First-principles data

HCO(ads) → CO(ads) + H(ads) on the Mo(110) surface was studied in optB88-vdW//rev-vdW-DF2 (remark: the same calculation in rev-vdW-DF2 missed its lab check), where its E_TS − E_IS, with the adsorbed reactant as initial state equals 0.70 eV.
Within RPBE//rev-vdW-DF2, the reaction COH* → OH* + C* on Ru(0001) precovered with 9.8 O per nm² (1.02 nm² cell) (remark: the barrier may be too high, as the path starts above the reactants' lowest state) is found to have an E_TS − E_IS, with the adsorbed reactant as initial state of 2.36 eV, a reverse barrier height, E_b,rev, from products at infinite separation on the surface of 1.07 eV and a transition-state energy relative to that on the clean surface, both referenced to the gas phase of 1.67 eV.